At the DFT (PBE) level, GeO4Zr (space group P-4m2, #115) shows a conduction-band effective mass of 0.26 m₀.
As measured, N4Si3 (amorphous) has an electron mass of 0.5 m_e (film, approximate value). At the RPBE level, β-N4Si3 (space group P6_3/m, #176) (biaxial ε∥ = +2%, (0001) plane) (remark: doubtful) shows a conduction-band effective mass of 0.73 m₀.
According to DFT-LDA, In6S3Se2Te (space group Cm, #8) (uniaxial strain ∥ [100]: -3.6%) has a conduction-band effective mass of 0.08 m₀.
According to rev-vdW-DF2, Hf2S3Se3Zr (space group P3m1, #156) (biaxial ε∥ = +0.75%, (0001) plane) (remark: doubtful: the gap is so narrow that the bands may be inverted) has a conduction-band effective mass of 0.46 m₀.
According to AM05, α-Bi2O3 (biaxial ε∥ = +1.5%, (010) plane) has a conduction-band effective mass of 0.80 m₀.
At the DFT (PBE) level, BaHf2O6Sr (space group P4/mmm, #123) shows a conduction-band effective mass of 0.49 m₀.
At the PBE+D4 level, Al2SSe (space group R3m, #160) (biaxial ε∥ = +1.2%, (0001) plane) shows a conduction-band effective mass of 0.46 m₀.
At the PW91 level, CuPt-ordered AlInP2 (space group R3m, #160) (biaxial ε∥ = -3.6%, (0001) plane) shows a conduction-band effective mass of 0.30 m₀.
At the DFT (PBEsol) level, theta-Al2O3 (space group C2/m) (+1.6% biaxial strain in the (001) plane, other dimensions held) shows a conduction-band effective mass of 0.36 m₀.
At the DFT (PBE) level, KLaO6Zr2 (space group I-42m, #121) (+1.6% biaxial strain in (001), no Poisson relaxation) (remark: doubtful) shows a conduction-band effective mass of 1.59 m₀.
When unstrained OZn (phase not stated) is measured, the electron mass is 0.27 m_e (4 K). According to DFT (PBEsol), B3 OZn (shear strain of +1.8% between the [001] and [110] directions) has a conduction-band effective mass of 0.11 m₀.
At the DFT-LDA level, Br4GaLi (space group Cmmm, #65) shows a conduction-band effective mass of 0.25 m₀.